SrCa4O5 [I4/m] | r2SCAN meta-GGA | mass per unit volume 3.76 g/cm3 | decomposition energy ΔE_d (compound minus competing phases) 24 meV atom⁻¹ | cohesion energy 5.58 eV atom⁻¹
FeNiSi4 [P4/mmm] | r2SCAN meta-GGA | mass per unit volume 4.97 g/cm3 | decomposition energy ΔE_d (compound minus competing phases) 133 meV atom⁻¹ | cohesion energy 4.85 eV atom⁻¹ | electronic density of states at the Fermi level N(E_F) 0.18 per eV per atom
Ba3SrTe2Se2 [R-3m] | r²SCAN+rVV10 | mass per unit volume 4.99 g/cm3 | decomposition energy ΔE_d (compound minus competing phases) 24 meV atom⁻¹ | cohesion energy 4.61 eV atom⁻¹
CuTi19N20 [Imma] | r2SCAN meta-GGA | mass per unit volume 5.48 g/cm3 | cohesion energy 6.54 eV atom⁻¹ | electronic density of states at the Fermi level N(E_F) 0.36 per eV per atom
Ir3PtGaGe3 [Pm] | r2SCAN meta-GGA | mass per unit volume 13.86 g/cm3 | cohesion energy 5.59 eV atom⁻¹ | electronic density of states at the Fermi level N(E_F) 0.438 per eV per atom
Si3N4 [C2/m] | GGA-PBEsol | mass per unit volume 2.98 g/cm3 | decomposition energy ΔE_d (compound minus competing phases) 89 meV atom⁻¹ [expt.: Si3N4 (hexagonal): density = 3180 kg/m³]
Ag3TaSe4 [P-43m] | r²SCAN+rVV10 | mass per unit volume 5.85 g/cm3 | decomposition energy ΔE_d (compound minus competing phases) 11 meV atom⁻¹ | cohesion energy 4.01 eV atom⁻¹
YNiGe [Imm2] | r2SCAN meta-GGA | mass per unit volume 6.72 g/cm3 | decomposition energy ΔE_d (compound minus competing phases) 36 meV atom⁻¹ | cohesion energy 5.01 eV atom⁻¹ | electronic density of states at the Fermi level N(E_F) 0.75 per eV per atom
MnAu3Sn4 [Cmce] | r2SCAN meta-GGA | mass per unit volume 10.37 g/cm3 | decomposition energy ΔE_d (compound minus competing phases) 60 meV atom⁻¹ | cohesion energy 3.42 eV atom⁻¹ | electronic density of states at the Fermi level N(E_F) 0.37 per eV per atom
NaCuZnTe2 [P3m1] | SCAN | mass per unit volume 5.34 g/cm3
La4CuGaAs2F2 [P6_3/mmc] | GGA-PBEsol | mass per unit volume 6.38 g/cm3 | decomposition energy ΔE_d (compound minus competing phases) 26 meV atom⁻¹ | electronic density of states at the Fermi level N(E_F) 0.49 per eV per atom
NaAcMg4Zn12N12 [P312] | r²SCANh | mass per unit volume 6.17 g/cm3 | decomposition energy ΔE_d (compound minus competing phases) 51 meV atom⁻¹
AgBiS2 [Pnma] | r2SCAN meta-GGA | mass per unit volume 6.26 g/cm3 | decomposition energy ΔE_d (compound minus competing phases) 21 meV atom⁻¹ | cohesion energy 3.06 eV atom⁻¹ [expt.: AgBiS2 (matildite, P-3m1): density = 6.99 g/cm³ (calculated from cell, X-ray)]
SrBi2O4 [C2/m] | r²SCAN+U | mass per unit volume 7.11 g/cm3 | decomposition energy ΔE_d (compound minus competing phases) -27 meV atom⁻¹ [expt.: density = 7.392 g/cm³ (from XRD lattice parameters)]
CuNi9O10 [P-1] | r²SCAN+U | mass per unit volume 6.80 g/cm3 | decomposition energy ΔE_d (compound minus competing phases) 26 meV atom⁻¹
PmAlO3 [Pnma] | r2SCAN meta-GGA | mass per unit volume 6.96 g/cm3 | decomposition energy ΔE_d (compound minus competing phases) -77 meV atom⁻¹
NiPt2Sn6 [Immm] | r2SCAN meta-GGA | mass per unit volume 9.79 g/cm3 | decomposition energy ΔE_d (compound minus competing phases) 13 meV atom⁻¹ | cohesion energy 4.28 eV atom⁻¹ | electronic density of states at the Fermi level N(E_F) 0.32 per eV per atom
Ca2Pd6B [Fm-3m] | r2SCAN meta-GGA | mass per unit volume 8.46 g/cm3 | decomposition energy ΔE_d (compound minus competing phases) -86 meV atom⁻¹ | cohesion energy 4.58 eV atom⁻¹ | electronic density of states at the Fermi level N(E_F) 0.21 per eV per atom
MgZn4Se5 [Imm2] | r2SCAN meta-GGA | mass per unit volume 5.02 g/cm3 | decomposition energy ΔE_d (compound minus competing phases) 32 meV atom⁻¹ | cohesion energy 2.97 eV atom⁻¹
Ti5S6 [P-3m1] | r²SCAN+rVV10 | mass per unit volume 4.05 g/cm3 | decomposition energy ΔE_d (compound minus competing phases) 86 meV atom⁻¹ | cohesion energy 5.51 eV atom⁻¹ | electronic density of states at the Fermi level N(E_F) 0.35 per eV per atom
Ba2Cu2HfS5 [C2/m] | r2SCAN meta-GGA | mass per unit volume 5.53 g/cm3 | decomposition energy ΔE_d (compound minus competing phases) -26 meV atom⁻¹ | cohesion energy 4.96 eV atom⁻¹
SrYPt2 [Pmmn] | r2SCAN meta-GGA | mass per unit volume 9.68 g/cm3 | decomposition energy ΔE_d (compound minus competing phases) 17 meV atom⁻¹ | cohesion energy 5.43 eV atom⁻¹ | electronic density of states at the Fermi level N(E_F) 0.43 per eV per atom
K2ZnNiO4 [P2/c] | r2SCAN meta-GGA | mass per unit volume 4.65 g/cm3 | decomposition energy ΔE_d (compound minus competing phases) 80 meV atom⁻¹ | cohesion energy 3.71 eV atom⁻¹
GeSi19C20 [P3m1] | r²SCAN+rVV10 | mass per unit volume 3.39 g/cm3 | decomposition energy ΔE_d (compound minus competing phases) 22 meV atom⁻¹ | cohesion energy 6.53 eV atom⁻¹